DFT results

dangling bond on a Ga atom bonded to three N, with H added, near the interface of SiO2 on GaN(1-100), 0.7 Å deep in GaN, measured from interface 2 / r2SCAN meta-GGA (remark: one site in one model; this method missed its lab check) / equilibrium Ga-H bond length, charge state 0 1.521 Å / harmonic Ga-H stretching-mode wavenumber (q = 0) 2120 cm-1 / anharmonic Ga–H stretch-mode frequency at charge state 0 2061 cm-1 / harmonic ω(Ga-D) at charge state 0 1511 cm-1 / anharmonic ν(Ga-D), q = 0 1481 cm-1